crystal	case	method	remark	BE(I 3d5/2) relative to E_vac of the surface prior to adsorption (single-line experimental calibration) [eV]
hydroxylated α-Al2O3(0001), with 15.3 bridging OH per nm²	I atom (in HfI3; bonded to Hf; accepting 2 H bonds from O; one of 3 alike) of the adsorbed product of the step O-H* + HfI4 → O-HfI3* + HI, coverage 0.73 per nm²	r²SCAN ΔSCF on r²SCAN+rVV10 geometries	its lab check passed, but had no case like this; the product may have lower forms	623.24